Computed values

BaHgF₄ (C2/c, #15) | r²SCAN shifted to the HSE06 gap | E_onset (direct absorption, α = 1/μm) 5.32 eV | calculated energy difference ΔE (absorption onset minus band gap) 0.84 eV | E_onset (direct absorption, α = 10/μm) 6.14 eV | optical absorption coefficient for vertical transitions at a wavelength of 589 nm 0.00 per μm | photovoltaic efficiency limit of a 0.5 μm film from direct optical transitions 0.0 %
Fr₃MnCl₅ (I4/mcm, #140) | r²SCAN+U+rVV10 shifted to the HSE06 gap | E_onset (direct absorption, α = 1/μm) 5.43 eV | calculated energy difference ΔE (absorption onset minus band gap) 0.16 eV | E_onset (direct absorption, α = 10/μm) 6.77 eV | optical absorption coefficient for vertical transitions at a wavelength of 589 nm 0.00 per μm | photovoltaic efficiency limit of a 0.5 μm film from direct optical transitions 0.0 %
strontium metaniobate (P3̄1m, #162) | r²SCAN shifted to the HSE06 gap | E_onset (direct absorption, α = 1/μm) 5.32 eV | calculated energy difference ΔE (absorption onset minus band gap) 0.03 eV | E_onset (direct absorption, α = 10/μm) 5.43 eV | optical absorption coefficient for vertical transitions at a wavelength of 589 nm 0.00 per μm | photovoltaic efficiency limit of a 0.5 μm film from direct optical transitions 0.0 %
Rb₂Fe(SO₄)₂·6H₂O (P2₁/c, #14) | r²SCAN+U shifted to the HSE06 gap | E_onset (direct absorption, α = 1/μm) 6.47 eV | calculated energy difference ΔE (absorption onset minus band gap) 2.18 eV | E_onset (direct absorption, α = 10/μm) 8.17 eV | optical absorption coefficient for vertical transitions at a wavelength of 589 nm 0.00 per μm | photovoltaic efficiency limit of a 0.5 μm film from direct optical transitions 0.0 %
magnesium selenite (Pnma, #62) | r²SCAN shifted to the HSE06 gap | E_onset (direct absorption, α = 1/μm) 5.95 eV | calculated energy difference ΔE (absorption onset minus band gap) 0.33 eV | E_onset (direct absorption, α = 10/μm) 6.13 eV | optical absorption coefficient for vertical transitions at a wavelength of 589 nm 0.00 per μm | photovoltaic efficiency limit of a 0.5 μm film from direct optical transitions 0.0 %
Cs₃Sr₂PbBr₉ (P3̄m1, #164) | r²SCAN shifted to the HSE06 gap with spin–orbit coupling | E_onset (direct absorption, α = 1/μm) 4.16 eV | calculated energy difference ΔE (absorption onset minus band gap) 0.08 eV | E_onset (direct absorption, α = 10/μm) 4.22 eV | optical absorption coefficient for vertical transitions at a wavelength of 589 nm 0.00 per μm | photovoltaic efficiency limit of a 0.5 μm film from direct optical transitions 0.0 %
ZnV2O6 (P-1) | r²SCAN shifted to the HSE06 gap | E_onset (direct absorption, α = 1/μm) 3.93 eV | calculated energy difference ΔE (absorption onset minus band gap) 0.26 eV | E_onset (direct absorption, α = 10/μm) 4.24 eV | optical absorption coefficient for vertical transitions at a wavelength of 589 nm 0.00 per μm | photovoltaic efficiency limit of a 0.5 μm film from direct optical transitions 0.1 %
monazite-type calcium selenate | r²SCAN shifted to the HSE06 gap | E_onset (direct absorption, α = 1/μm) 6.48 eV | calculated energy difference ΔE (absorption onset minus band gap) 0.62 eV | E_onset (direct absorption, α = 10/μm) 6.87 eV | optical absorption coefficient for vertical transitions at a wavelength of 589 nm 0.00 per μm | photovoltaic efficiency limit of a 0.5 μm film from direct optical transitions 0.0 %
C₂₈H₂₄N₆ (P1̄, #2) | r²SCAN+rVV10 shifted to the HSE06 gap | E_onset (direct absorption, α = 1/μm) 3.89 eV | calculated energy difference ΔE (absorption onset minus band gap) 0.01 eV | E_onset (direct absorption, α = 10/μm) 3.95 eV | optical absorption coefficient for vertical transitions at a wavelength of 589 nm 0.00 per μm | photovoltaic efficiency limit of a 0.5 μm film from direct optical transitions 0.1 %
CsNpNbO₆ (Imma, #74) | r²SCAN shifted to the HSE06 gap | E_onset (direct absorption, α = 1/μm) 3.80 eV | calculated energy difference ΔE (absorption onset minus band gap) 0.56 eV | E_onset (direct absorption, α = 10/μm) 4.06 eV | optical absorption coefficient for vertical transitions at a wavelength of 589 nm 0.00 per μm | photovoltaic efficiency limit of a 0.5 μm film from direct optical transitions 0.3 %
Li₈PuO₆ (R3̄, #148) | r²SCAN shifted to the HSE06 gap | E_onset (direct absorption, α = 1/μm) 3.74 eV | calculated energy difference ΔE (absorption onset minus band gap) 0.10 eV | E_onset (direct absorption, α = 10/μm) 6.64 eV | optical absorption coefficient for vertical transitions at a wavelength of 589 nm 0.00 per μm | photovoltaic efficiency limit of a 0.5 μm film from direct optical transitions 0.3 %
Sr₂CaSe₃ (P3̄m1, #164) | r²SCAN+rVV10 shifted to the HSE06 gap | E_onset (direct absorption, α = 1/μm) 3.77 eV | calculated energy difference ΔE (absorption onset minus band gap) 0.77 eV | E_onset (direct absorption, α = 10/μm) 3.88 eV | optical absorption coefficient for vertical transitions at a wavelength of 589 nm 0.00 per μm | photovoltaic efficiency limit of a 0.5 μm film from direct optical transitions 0.3 %